Simulation summary

## Cu₂Mg Laves phase, neutral V_{Cu}, 24-atom supercell
PBEsol results
density of states within about 0.4 eV of the Fermi energy: 0.356 states/eV per atom

## Sn₂HfS₅Se (Cm)
rev-vdW-DF2 results
remark: doubtful: it includes the strain energy of another functional's geometry
formation energy from the elements: -0.81 eV per atom

## Si-I, neutral Hᵢ, 32-atom supercell, elemental reference states
PBEsol results
E_form: 1.41 eV

## trigonal Te (P3121), (0001) surface, 11.9 Å film
LAK results
electron affinity: 4.78 eV
expt.: Te (P3121): electron affinity 4.44 eV (298 K)

## NbTiN₂ (P3m1)
PBE results
density of states within about 0.2 eV of the Fermi energy: 0.705 states/eV per atom
mean Fermi velocity ⟨vF⟩: 2.835 10⁵ m/s

## AlN, film with its surfaces parallel to the (112̄0) planes, thickness ≈ 11 Å
PBE results
electron affinity: 2.82 eV

## Al₆Ag (C2/m), Zn_{Ag}, substituted fraction x = 1/4
LDA results
remark: doubtful
density of states within about 0.4 eV of the Fermi energy: 0.376 states/eV per atom

## InTlK₂(110) slab (F4̄3m), thickness t = 11.6 Å
PBE results
surface formation energy: 0.16 J/m2